DFT results

LDA (VWN) run on ordered Mg₀.₅Zn₀.₅O (space group P3̄m1), -0.5% uniaxial strain along [0001] finished: theoretical band gap = 1.99 eV [observed: Mg0.5Zn0.5O (alloy): band gap = 4.5 eV (film)]
r²SCAN50 run on In₄Ga₂P₃As₃ (space group P3m1), at 2 GPa finished: theoretical band gap = 3.19 eV
HISS run on MgMn₃SeTe₃ (space group C2) finished: theoretical band gap = 3.03 eV
HSE06 run on Sr₂Ir₂GaSi (space group P4mm) finished: theoretical band gap = 0.00 eV
HISS run on WTi₃C₄ (space group Pmm2) finished: theoretical band gap = 0.00 eV
HSE06+D3(BJ) run on ordered In₀.₅Ga₀.₅S₀.₂₅Te₀.₇₅ (space group P3m1), +3% biaxial strain in the (0001) plane finished: theoretical band gap = 0.53 eV
r²SCAN run on FeCo2GaC (space group P4/mmm) finished: theoretical band gap = 0.00 eV
HSEsol run on Lu₂PtAl₃ (space group R3̄m) finished: theoretical band gap = 0.00 eV
r²SCANh run on Sc2InY3N6 (space group P-3m1) finished: theoretical band gap = 1.48 eV
HSE06+D3(BJ) run on Zr₃SeTe₅ (space group P3m1), +0.8% biaxial strain in the (0001) plane finished: theoretical band gap = 0.00 eV
r²SCAN run on BaZrAu2Ga2 (space group Amm2) finished: theoretical band gap = 0.00 eV
HSE06 run on Ti₂Nb₂N₃ (space group I4/mmm), on the lattice of Ti2Mo2N3 finished: theoretical band gap = 0.00 eV